| Crystal | Space group | Method | Remark | Magnetization M [μB/atom] |
|---|---|---|---|---|
| RuIrO4 | Cmmm | DFT-r2SCAN | the magnetic order is undecided | 0.0 |